DFT results

| formula | symmetry | system | theory | remark | result |
|---|---|---|---|---|---|
| aqueous Si–O cleavage intermediate of Si(OSiH₃)₃-OSiH₃ (cluster model for SiO₂) with F⁻ as the attacking species | - | 3 further explicit waters, etchant at 1 mol/L, associative path; at this point: adduct | B3LYP-D4/C-PCM | - | silicon–oxygen separation along the bond to the leaving group 1.763 Å; internuclear separation R(Si–F) of the new bond 1.749 Å; angle subtended at the central atom by the added group and the leaving group 179 degrees |
| reaction Ir(MeCp)(chd)(g) + 3/4 HCHO(g) → Ir(s) + cyclo[C(CH2)CHCHCHCH](g) + C6H6(g) + 3/4 CH4(g) + 3/4 H2O(g) | - | chd: 1,3-cyclohexadiene | r²SCAN+rVV10//rev-vdW-DF2 | this method missed its lab check, putting depositions too far uphill | reaction energy (electronic) -1.05 eV; Gibbs free energy change at 200 °C for gaseous reactants and products each at 1 bar -2.41 eV; Gibbs free energy change at 300 °C for gaseous reactants and products each at 1 bar -2.68 eV; Gibbs free energy change at 400 °C for gaseous reactants and products each at 1 bar -2.94 eV |
| bare Mo(110) | - | reaction SiMe3(NMe2) → SiMe3* + NMe2* (SiMe3(NMe2) = (dimethylamino)trimethylsilane), 1.12 nm² cell | rev-vdW-DF2//r²SCAN+rVV10 | not checked against measurements | reaction energy from the separated reactants to the adsorbed products -2.15 eV |
| the gas-phase dissociative electron attachment e⁻ + SbH2(SiH3) → SbH(SiH3)⁻ + H | - | - | r²SCAN-D4//ωB97X-D3(BJ) | not checked against measurements | 0 K thermochemical limit for the reaction 1.01 eV |
| dissociative electron capture by gaseous GeCl₂Br to give GeClBr + Cl⁻ | - | - | r²SCAN-D4//ωB97X-D3(BJ) | not checked against measurements | 0 K thermochemical limit for the reaction -1.40 eV |
| methylated amorphous SiO2 (a model of SiOCH), with 2.8 Si-CH3 and 1.4 OH per nm² | - | bis(ethylcyclopentadienyl)ruthenium adsorbed on a full inhibitor layer of octylphosphonic acid (bound by OctPO3H2 + OH* → PC8H18O3* + H2O; 0.7 per nm²), 1.45 nm² cell | ωB97M-V//r²SCAN+rVV10 | not checked against measurements; one patch of a glass that a learned potential made; the slab may have a lower form | molecular adsorption energy (negative if bound) -1.03 eV |
| unsupported w-AlN(0001) film (P6_3mc, 6 cation layers) | - | adsorption of NH₂⁻ at the positive polar face and H⁺ at the opposite face, each at an areal density of 2 per 33 Å², 2×2 cell | r²SCAN+rVV10 | not checked against measurements; unsure, as the film's gap is nearly or fully closed in r2SCAN+rVV10; includes the effect of the field from its faces' net charge | surface excess energy per unit area relative to the parent crystal and gaseous NH₃ at 0 K, averaged over both sides 1.439 J m⁻²; formation energy from bulk wurtzite (P63mc) and free NH₃ molecules at 0 K 249.5 meV per cation; E_ads per charge pair put on the faces of the bare film by taking up NH₃ (negative if favourable) -5.332 eV |
| gas-phase dissociation SiCl3(NEt2)⁺ → SiCl2(NEt2)⁺ + Cl | - | - | ωB97M-V//ωB97X-D3(BJ) | not checked against measurements | energy of dissociation at 0 K 2.88 eV |
| gas-phase reaction Al(iPr-amd)I2 → AlHI2 + CH3CH(CH3)NC(CH3)NC(CH3)CH3 | - | iPr-amd: N,N'-diisopropylacetamidinate | ωB97M-V//PBE0-D3(BJ) | this method missed its lab check on main-group barriers; the saddle lies below the separated products; a bond opens before this saddle, over an unknown barrier | activation enthalpy ΔH‡ at 298 K, one step 188.5 kJ mol⁻¹ |
| the reaction Ru(cymene)(chd)* → Ru(cyclo[C(CH(CH3)2)CHCHC(CH2)CHCH])(chd)* + H* on Ru(0001) precovered with 10.1 H per nm² | - | 1.59 nm² cell, chd: 1,3-cyclohexadiene, cymene: p-cymene | optB88-vdW//rev-vdW-DF2 | the same calculation in rev-vdW-DF2 missed its lab check on clean surfaces' barriers; the search may have missed a lower arrangement of the layer; any barrier to entering the layer is left out | transition-state energy relative to the gas-phase reactant -0.96 eV |
| hydrogenated amorphous silicon carbonitride (SiCN:H) with 39% H (modelled as Si36N22C28H54) | - | reaction Si-C + HBr → Si-Br + H-C of one molecule with one Si-C bond, at one 1.87 Å bond picked for a low product, with the attacked Si bonded to 1 H, 1 N and 2 C, and the leaving C to 4 Si at angles of 104°, 108° and 129° to the bond | r²SCAN+rVV10 | the glass is a bond-switching model | ZPE(pre-reaction complex) − ZPE(free molecule) − ZPE(empty glass) 0.03 eV; change in zero-point energy on reaction (from the free molecule and the empty glass) 0.15 eV |
| F atom loss from gaseous CF₃NF₂ upon electron attachment, with rearrangement of the NF₂CF₂⁻ fragment | - | parent molecule: pentafluoromethylamine | B2GP-PLYP-D3(BJ)//ωB97X-D3(BJ) | not checked against measurements | 0 K thermochemical limit for the reaction -0.08 eV |
| one W atom on suspended single-layer 1H-TaS₂ with two vertically aligned S vacancies, one per face | - | as-landed position, N_sheet = 46 with PBC | rev-vdW-DF2 | - | vacuum level on the atom's side minus Fermi level 5.72 eV |
| zincblende GaN with 6.25% B cation substitution | - | stress-free, Ga₄₅B₃N₄₈ SQS supercell, one configuration | HSE06 on r²SCAN+rVV10 geometries | not checked against measurements | valence band edge relative to the wurtzite VBM, with levels aligned at the anions 0.01 eV; shift of the conduction band minimum from its wurtzite-phase value, referenced to the anions -0.18 eV |
| W_Ga accompanied by added F near the interface of an a-SiO₂ layer on a-InGaZnO₄ (model #2) | - | in the amorphous InGaZnO₄, 6.8 Å away from interface 1 | r2SCAN meta-GGA | one site in one model; includes a wider rearrangement of the stack; not checked against measurements | defect passivation energy, F₂ molecule reference, mid-gap Fermi level of amorphous InGaZnO₄ (negative = energy released) -2.55 eV; passivation reaction energy at the midgap Fermi level of amorphous InGaZnO₄, HF consumed and 1/2 H₂ formed (negative if exothermic) 0.27 eV |
| 4H-silicon carbide | - | oxygen in an interstitial position, 4H polytype, charge 0, on the C site with 4 Si at 1.88 to 1.90 Å, atom: Si with 1 O at 1.59 Å and 3 C at 1.84 to 1.86 Å, 1.6 Å from the defect | PBEsol ΔSCF on r²SCAN geometries | such values missed their lab check; the frozen core may make Si's shifts 10 to 20% too large | Si 2p binding energy shift with respect to the corresponding site in the pristine bulk 0.19 eV; Si 2p core-level binding energy shift relative to the average over Si sites in the perfect crystal 0.21 eV |
| amorphous In-Ga-Zn oxide (In:Ga:Zn = 5:1:3) | - | In atom (bonded to 5 O; to 6 O without the defect; 2.48 Å from the defect) at an O vacancy holding two H (charge 0; as two H on metals; the missing O was bonded to 3 In and 1 Zn; nearest metals In at 2.0 Å, In at 2.5 Å, Zn at 2.5 Å, In at 2.7 Å and In at 2.8 Å) | LAK on r²SCAN geometries | such values missed their lab check, which had only other elements; a learned potential made the glass; includes a lasting rearrangement of the glass | C_Q(¹¹⁵In) -106 MHz |
| amorphous Al₂O₃ bearing 7.2 OH groups per square nanometer | - | surface Al atom (bonded to 5 O, and to N of the adsorbate; 1.9 Å below the adsorbate-free surface's top heavy atom) beside intact adsorbed 1,2,4-triazole, coverage 0.90 × 10¹⁴ cm⁻² | r²SCAN ΔSCF on r²SCAN+rVV10 geometries | one small patch, and a learned potential made the glass; the surface is metastable, as it has a lower form; its calibration, in a metal, may not carry over | binding energy Eb of the aluminum 2p3/2 level with respect to the vacuum level of the surface without adsorbates (calibrated to one measured line) 79.70 eV |
| CH3CH2OH adsorbed on Rh(111) precovered with 6.0 Cl per nm² | - | 1.01 nm² cell | rev-vdW-DF2 | - | Bader charge on the adsorbate (net) 0.10 e; work function shift upon adsorption -0.60 eV; top harmonic vibrational frequency of the adsorbed species 3467 1/cm |
| anatase TiO2 with 1 Mg for Ti and 2 Sb for Ti in 8 formula units | - | lowest arrangement found, stress-free, space group P2 | DD-PBE0 on r²SCAN+rVV10 geometries | not checked against measurements | calculated electronic band gap 4.14 eV |
| the second transition state in the aqueous cleavage of the Ge-O bond of GeH3-OH by H3PO4 | - | 3 further explicit waters, etchant at 1 mol/L, associative path; at this point: Ge-O breaks and H transfer | B3LYP-D4/C-PCM | - | germanium–oxygen separation along the bond to the leaving group 2.389 Å; magnitude of the imaginary wavenumber 552 1/cm |
| vacuum-separated Hf₀.₅Zr₀.₅O₂ (100) slab containing 16 cation planes and constructed from the tetragonal structure (space group P42/nmc) | - | Miller indices referred to a 3.6 × 3.6 × 5.2 Å cell, alternating Hf and Zr planes, clean surface | r²SCAN+rVV10 | not checked against measurements | ⟨q_Bader⟩ of cations in cation layer 7 (surface layer = 1, average of both faces) 2.68 e; ⟨q_Bader⟩ of cations in cation layer 8 (surface layer = 1, average of both faces) 2.68 e |
| ordered PbZr₀.₅Ti₀.₅O₃ | R3m | substitutional vanadium impurity at the zirconium site | HSE06 hybrid DFT | less sure for a partly filled d or f shell; the host's gap is unsure; this method missed its lab check | (+/0) CTL above the VBM 1.80 eV; (+/0) CTL below the CBM 2.13 eV; (0/−) CTL above the VBM 2.29 eV; (0/−) CTL below the CBM 1.64 eV |
| h-BN | P63/mmc | vacancy of N, at the measured lattice, charge 0, spin 1/2, about Cs symmetry, nucleus: N with 3 B at 1.44 to 1.45 Å, 3.12 Å from the atom with the most spin | r²SCAN on HSE06 geometries | in a test radical the isotropic part was over 25% off the all-electron value | ¹⁴N Fermi contact hyperfine constant 3.91 MHz; dipolar hyperfine coupling T of ¹⁴N (A∥ = A_iso + 2T) 0.87 MHz |
| a-InGaO (In:Ga = 1:1) | - | O atom (neighbours Ga at 1.97 Å (which has 3 O), Ga at 1.98 Å (6 O), In at 2.08 Å (5 O), Ga at 2.28 Å (5 O); 2.54 Å from the defect) at an O vacancy holding two H (charge 0; as two H on metals; the missing O was bonded to 1 In and 2 Ga; nearest metals Ga at 1.9 Å, Ga at 2.0 Å, In at 2.2 Å, In at 3.5 Å and Ga at 3.7 Å) | r2SCAN meta-GGA | such values missed their lab check; a learned potential made the glass | ¹⁷O C_Q 3.99 MHz; EFG asymmetry parameter η 0.77 |
| electron-induced dipolar dissociation of gaseous TaCl₅(C₂H₄) into Cl⁻ and TaCl₄(C₂H₄)⁺ | - | - | ωB97M-V//ωB97X-D3(BJ) | not checked against measurements | 0 K thermochemical limit for the reaction 7.02 eV |
| amorphous TiO2 with 4.1 OH per nm² | - | reaction [C6H6N]* + MoCl5 → Cl* + [C6H6N]MoCl4 at a full inhibitor layer of aniline (bound by aniline + OH* → C6H6N* + H2O; 2.7 per nm²), less one molecule per cell,, 1.46 nm² cell, gas at 10 Pa | transition-state theory on HSE06-D3(BJ)//r²SCAN+rVV10 | not checked against measurements; from a constrained structure, not a true saddle; in the adsorbed product the ligand only bridges to the surface; one patch of a glass that a learned potential made; the products lie above the transition state; the separated products may be too high; with estimated vibrations | log10 of the net turnover frequency in s⁻¹ at 250 °C, neglecting competing reactions 4.1; log10 of the net turnover frequency in s⁻¹ at 400 °C, neglecting competing reactions 4.1; log10 of the net turnover frequency in s⁻¹ at 550 °C, neglecting competing reactions 4.0 |
| hydroxylated monoclinic HfO₂(001) with 7.6 bridging OH/nm² | - | reaction O-Hf(C5H5)(NMe2)2* + H2O → O-Hf(C5H5)(NMe2)(OH)* + HNMe2 (co-reactant's ligand exchange; following O-H* + HfCp(NMe2)3 → O-Hf(C5H5)(NMe2)2* + HNMe2; the grafted Hf is bonded to two O and one OH of the surface), 1.06 nm² supercell | r²SCAN+rVV10 | not checked against measurements | pre-reaction adsorption energy, negative when bound -0.98 eV; reaction energy after desorption of the gaseous product, relative to the separated reactants -0.48 eV; reaction energy for the lowest-energy site found, between separated reactants and separated products -1.33 eV; pre-desorption reaction energy, from separated reactants to adsorbed products -1.34 eV; desorption energy of the volatile product 0.86 eV |
| amorphous InGaZnO4 | - | O atom (bonded to 1 In, 1 Ga and 1 Zn at 1.82 to 2.11 Å), defect-free, quenched sample 4 | r²SCAN with semicore states | such values missed their lab check; a learned potential made the glass | ¹⁷O C_Q 5.63 MHz |
| gas-phase dissociative ionization e⁻ + AlCpH2 → AlCpH⁺ + H + 2 e⁻ | - | - | r²SCAN-D4//ωB97X-D3(BJ) | not checked against measurements | 0 K thermochemical limit for the reaction 8.65 eV |
| transition state in the aqueous cleavage of the Si-O bond of Si(CH3)3-OSi(OH)3 (a cluster model of a silylated oxide or low-k film) by water | - | 3 further explicit waters, in pure water, direct path with no adduct; at this point: Si-O forms, Si-O breaks and 3 H transfers | ωB97M-V/SMD//B3LYP-D4 | - | Wiberg bond order (WBO) of the silicon–oxygen bond to the leaving group 0.43; intrinsic atomic orbital partial charge on the central silicon atom 1.52 e; IAO charge on the leaving O -0.81 e; WBI(Si–O, forming) 0.16 |
| aqueous equilibrium [CdCl3(H2O)3]⁻ + Cl⁻ ⇌ [CdCl4]²⁻ + 3 H2O | - | - | DLPNO-CCSD(T)/CBS//B3LYP-D4 plus ωB97M-V/SMD solvation with no outer waters | the same calculation in ωB97M-V/SMD missed its lab check; the method's mean absolute error on like measurements is 9.5 log units | decadic logarithm of the complexation constant at 25 °C 12.4 |